crystal  symmetry  system  functional  remark  result
lithium manganese fluoride (LiMnF$_3$)  R$\bar{3}$  under biaxial strain of -1.5% in the (11$\bar{2}$0) plane  GGA-PBEsol  -  atomic volume 10.8 Å³/atom
CuIn$_5$S$_4$Se$_4$  Cmm2  -  r²SCAN  -  E$_{form}$ -0.68 eV per atom
calcium aluminum hafnium oxide (CaAl$_2$HfO$_6$)  P4/mmm  -  MACE-MPA-0+D3(BJ) (machine-learned potential)  without LO-TO splitting  top zone-centre optical mode 842 1/cm
CdSSeZn  Pm  uniaxial strain ∥ [010]: -2%  r²SCAN  -  distance from cadmium to the furthest atom in its first coordination sphere 2.635 Å; average strain perpendicular to the loading direction 0.623 %